DFT (r2SCAN) predicts that YLu2TaO7 (space group Cmcm) (+0.75% biaxial strain in the (001) plane) has an electron effective mass of 1.17 m_e.
hybrid DFT (HSE06) predicts that the magnesium scandium aluminum telluride MgScAlTe4 (space group I-4, tetragonal) (under uniaxial strain of +1% in the [110] direction, other dimensions fixed) has an electron effective mass of 0.51 m_e.
hybrid DFT (HSE06) predicts that the indium aluminum selenide InAlSe2 (space group I-42d, tetragonal) (at 0.5 gigapascals) has an electron effective mass of 0.33 m_e.
DFT-PBEsol predicts that monoclinic gallium(III) selenide (under uniaxial strain of +1% in the [001] direction) has an electron effective mass of 0.12 m_e.
WC predicts that SrZrSbAsO8 (space group Cm, monoclinic) (remark: doubtful) has an electron effective mass of 0.60 m_e.
DFT-PBEsol gives Cd2Zn3Se3Te2 (space group Cm) an electron effective mass of 0.07 m_e.
DFT-PBEsol predicts that the magnesium niobium oxide Mg4Nb2O9 (space group P3, trigonal) (remark: doubtful) has an electron effective mass of 4.70 m_e.
TASK gives C6H8N2 (space group P21/c, monoclinic) an electron effective mass of 2.63 m_e.
r2SCAN+D4 gives C30H20 (space group P-1, triclinic) (at 2 gigapascals) (remark: doubtful: the cell isn't fully relaxed) an electron effective mass of 2.53 m_e.
r2SCAN+D3(BJ) gives Au2TeBr6 (space group R-3, rhombohedral) an electron effective mass of 0.46 m_e.
PBEsol+D3(BJ) gives Te2AsPCl2 (space group Cm, monoclinic) an electron effective mass of 0.28 m_e.
DFT (r2SCAN) predicts that K2BaSiSe4 (space group I-42m) has an electron effective mass of 0.31 m_e.
rSCAN gives SrZrIrAl (space group F-43m) an electron effective mass of 0.26 m_e.
Experimentally, unstrained ZnTe (cubic, F-43m) has an electron mass of 0.122 m_e. DFT-PBEsol predicts that ZnTe (space group P6422) (-2% biaxial strain in the (10-10) plane) has an electron effective mass of 0.06 m_e.
v2-sregTM gives CuBS2 (space group P21) (+1.5% uniaxial strain along [001]) (remark: doubtful) an electron effective mass of 1.08 m_e.
DFT (LDA) gives C2N2Se3 (space group Pnma, orthorhombic) (at 3 gigapascals) an electron effective mass of 0.58 m_e.
TPSS gives Al2TaNbO8 (space group Pnc2) (at 12 GPa) (remark: doubtful) an electron effective mass of 0.99 m_e.
DFT (r2SCAN) predicts that Ca2SnSiP4 (space group I-4, tetragonal) has an electron effective mass of 0.63 m_e.
r2SCAN+rVV10 predicts that TlHCl2 (space group P21/m, monoclinic) (remark: doubtful: it relaxed to a cell whose proportions differ from the given one's by over 8%) has an electron effective mass of 0.53 m_e.
DFT-PBEsol gives CsRbSb2O5 (space group P1, triclinic) (using the CsRbBi2O5 cell parameters) an electron effective mass of 1.57 m_e.
DFT (r2SCAN) gives the francium potassium sodium arsenide FrKNaAs (space group P-3m1, trigonal) (remark: doubtful: the gap is so narrow that the bands may be inverted) an electron effective mass of 0.10 m_e.
DFT-PBEsol predicts that LuSbO3 (space group R3m, rhombohedral) has an electron effective mass of 0.66 m_e.
DFT-PBEsol gives Cd2SiGeP3Bi (space group P1, triclinic) an electron effective mass of 0.06 m_e.
HSE06+D3(BJ) predicts that C6Al2Cl10N2Se4 (space group P-1, triclinic) has an electron effective mass of 2.29 m_e.
DFT (r2SCAN) predicts that MgGa2SnO6 (space group R3) has an electron effective mass of 0.27 m_e.
DFT-PBEsol predicts that Mg2CdZn4O7 (space group R3m) (-4.5% uniaxial strain along [0001]) has an electron effective mass of 0.15 m_e.
r2SCAN+D3(BJ) gives C4Cl4S3 (space group P-1) an electron effective mass of 2.18 m_e.
DFT (r2SCAN) gives C4Si (space group R3m) (+2.4% uniaxial strain along [0001]) an electron effective mass of 0.43 m_e.
rSCAN predicts that GaAsO4 (gallium arsenate) (space group P21/c, monoclinic) has an electron effective mass of 0.28 m_e.
r2SCAN+D4 gives SeO (selenium monoxide) (space group Ama2, orthorhombic) an electron effective mass of 0.27 m_e.
HSE06+D3(BJ) predicts that C6H16O14 (space group P-1, triclinic) (ε_biax = -1.5% in the (001) plane, all other strains zero) has an electron effective mass of 0.66 m_e.
hybrid DFT (HSE06) gives Cs2NaSbBr6 (space group Fm-3m, cubic) an electron effective mass of 0.42 m_e.